Computed values

Within SevenNet-l3i5 (machine-learned potential), Hf6HgBi2 (P-62m, #189) (remark: doubtful: it relaxed to a cell whose proportions differ from the given one's by over 8%) is found to have a stiffness matrix element C44 of 42.52 GPa, a Poisson's ratio (Hill) of 0.398, an isotropic aggregate V_P of 3.300 km/s, a transverse sound velocity v_t of the polycrystalline aggregate of 1.359 km/s and an elastic Debye temperature θ_D of 161.5 K.